mTASK predicts that a neutral Pb-site vacancy (V_Pb) (site 1 of 2) in rhombohedral LiAlPb2O6 in #146 (40-atom cell) has a total spin moment per cell of 4 μB and a largest local spin magnetic moment μ_spin of 0.721 μB.
HSE06 predicts that a neutral Ga-on-Se antisite (site 4 of 7) in a sheet of In6Ga2TeSe7 (32-atom cell) (remark: doubtful: the k-mesh, or the interpolation on it, may be too coarse) has a total spin moment per cell of 0.000 μB and a largest local spin magnetic moment μ_spin of 0.000 μB.
PBEsol gives P incorporated on the Mg sublattice (P_Mg) in MgGeO3 ilmenite (1 in 8) a total spin moment per cell of 0.945 μB and a largest local spin magnetic moment μ_spin of 0.234 μB.
r2SCAN gives Ge incorporated on the As sublattice (Ge_As) in trigonal BaZrAs2O8 in #147 (1 in 6) a total spin moment per cell of 1 μB and a largest local spin magnetic moment μ_spin of 0.523 μB.